Computed values

- the aqueous cleavage of the Si-N bond of Si(NH2)(OH)2-NH2 (a cluster model of silicon nitride) by water (helped by NH3), 3 further explicit waters, etchant at 1 mol/L, associative path: PBE0-D3(BJ)/SMD//B3LYP-D4 (remark: this method missed its lab check; ωB97M-V's Si-N barriers are far below those from measured etch rates) Gibbs energy barrier at 25 °C (largest rise from the reactants or any minimum reached first) 49.6 kJ/mol, log10 of the Eyring rate per bond in s⁻¹ (25 °C, 1 mol/L of etchant) 4.1
- aqueous Ge–Ge hydrolysis of the germanium model cluster GeH2(GeH3)–GeH3, 6 further explicit waters, in pure water, direct path with no adduct: r2SCAN-D4/SMD//B3LYP-D4 (remark: this method missed its lab check; rough, as its top isn't a saddle; ωB97M-V's barriers for Ge and SiGe are far above those from measured etch rates) Gibbs energy barrier at 25 °C (largest rise from the reactants or any minimum reached first) 158.3 kJ/mol, log10 of the Eyring rate per bond in s⁻¹ (25 °C, in pure water) -14.9
- H3O⁺-assisted hydrolysis of Si(OH)2F–OSi(OH)3 (a cluster mimicking SiO2) at the Si–O bond in water, 1 further explicit water, etchant at 1 mol/L, associative path: DLPNO-CCSD(T)/CBS//B3LYP-D4 plus ωB97M-V/SMD solvation (remark: this method missed its lab check; with so few waters the barrier may be far off) Gibbs energy barrier at 25 °C (largest rise from the reactants or any minimum reached first) 95.2 kJ/mol, log10 of the Eyring rate per bond in s⁻¹ (25 °C, 1 mol/L of etchant) -3.9
- H2O2-induced Ge-O bond rupture in Ge(OH)F2-OSiH3 in water, without breaking the O-O bond of H2O2, a cluster model of SiGe's oxide, 3 further explicit waters, etchant at 1 mol/L, associative path: LC-ωPBE-D3(BJ)/SMD//B3LYP-D4 (remark: this method missed its lab check; another of the molecules may react from a side branch more easily) Gibbs energy barrier at 25 °C (largest rise from the reactants or any minimum reached first, even off the path) 39.7 kJ/mol, log10 of the Eyring rate per bond in s⁻¹ (25 °C, 1 mol/L of etchant) 5.8
- Si-H bond of Si(SiH3)2(OH)-H, a cluster model of Si, cleaved in water by HF2⁻ with NH4⁺, 3 further explicit waters, etchant at 1 mol/L, its parts already together, associative path: r2SCAN-D4/SMD//B3LYP-D4 (remark: this method missed its lab check) Gibbs energy barrier at 25 °C (largest rise from the reactants or any minimum reached first) 55.6 kJ/mol, log10 of the Eyring rate per bond in s⁻¹ (25 °C, 1 mol/L of preassociated etchant) 3.1
- aqueous Ge–Si oxidation reaction between H2O2 and the Ge(OH)F2–SiH3 molecular cluster model of SiGe, 3 further explicit waters, etchant at 1 mol/L, an alternative to the lowest path found, multistep oxidation: r2SCAN-D4/SMD//B3LYP-D4 (remark: this method missed its lab check; rough, as a constrained structure stands in for a saddle; ωB97M-V's barriers for Ge and SiGe are far above those from measured etch rates) Gibbs energy barrier at 25 °C (largest rise from the reactants or any minimum reached first) 34.4 kJ/mol
- Si-O bond cleavage in SiF3-OH by H2PO4⁻ in aqueous solution, 3 further explicit waters, etchant at 1 mol/L, associative path: ωB97M-V/C-PCM//B3LYP-D4 (remark: this method missed its lab check) Gibbs energy barrier at 25 °C (largest rise from the reactants or any minimum reached first) 43.3 kJ/mol, log10 of the Eyring rate per bond in s⁻¹ (25 °C, 1 mol/L of etchant) 5.2
- aqueous oxidation of the Ge-Ge bond of GeH-Ge at a corner of a ten-atom cage cut from germanium and capped with H, as on a (111) face (a cluster model of germanium) by HO2⁻, 3 further explicit waters, etchant at 1 mol/L, multistep oxidation: ωB97M-V/SMD//B3LYP-D4 (remark: this method missed its lab check; ωB97M-V's barriers for Ge and SiGe are far above those from measured etch rates) Gibbs energy barrier at 25 °C (largest rise from the reactants or any minimum reached first) 117.7 kJ/mol, log10 of the Eyring rate per bond in s⁻¹ (25 °C, 1 mol/L of etchant) -7.8, log10 of the second-order Eyring rate constant per bond in L mol⁻¹ s⁻¹ (25 °C, dilute limit) -7.8
- NH3-assisted hydrolysis of the Si–O bond of Si(OH)2–O in the cyclic cluster Si(OH)2O(SiH2O)3 modelling SiO2, in aqueous solution, 3 further explicit waters, etchant at 1 mol/L, associative path: LC-ωPBE-D3(BJ)/SMD//B3LYP-D4 (remark: this method missed its lab check) Gibbs energy barrier at 25 °C (largest rise from the reactants or any minimum reached first) 61.4 kJ/mol, log10 of the Eyring rate per bond in s⁻¹ (25 °C, 1 mol/L of etchant) 2.0
- etch reaction in which HBr in water breaks the Zn-O bond of Zn(OH)(H2O)2-OZn(OH)(H2O)2 (a cluster mimicking IGZO, ITO or another oxide of In, Ga, Zn or Sn), 3 further explicit waters, etchant at 1 mol/L, its parts already together, an alternative to the lowest path found, a path on which the metal first binds the new group: LC-ωPBE-D3(BJ)/SMD//B3LYP-D4 (remark: this method missed its lab check; rough, as a constrained structure stands in for a saddle; the metal has fewer neighbors than in many solids, so may react far more easily than its film; the metal may hold too few waters; ωB97M-V's barriers on metals are below measured ones; forms with a further bridge, which can be much lower, were left out) Gibbs energy barrier at 25 °C (largest rise from the reactants or any minimum reached first) 50.1 kJ/mol
- Si–N bond cleavage in SiF3-NHCH3 (a cluster model of SiCN) by F⁻ in aqueous solution, 3 further explicit waters, etchant at 1 mol/L, an alternative to the lowest path found, associative path: LC-ωPBE-D3(BJ)/SMD//B3LYP-D4 (remark: this method missed its lab check; ωB97M-V's Si-N barriers are far below those from measured etch rates) Gibbs energy barrier at 25 °C (largest rise from the reactants or any minimum reached first) 49.7 kJ/mol
- Si–N bond cleavage by F⁻ in the silicon nitride cluster model SiF3-N(SiH3)2 in aqueous solution, 1 further explicit water, etchant at 1 mol/L, associative path: LC-ωPBE-D3(BJ)/SMD//B3LYP-D4 (remark: this method missed its lab check; with so few waters the barrier may be far off; ωB97M-V's Si-N barriers are far below those from measured etch rates) Gibbs energy barrier at 25 °C (largest rise from the reactants or any minimum reached first) 70.0 kJ/mol, log10 of the Eyring rate per bond in s⁻¹ (25 °C, 1 mol/L of etchant) 0.5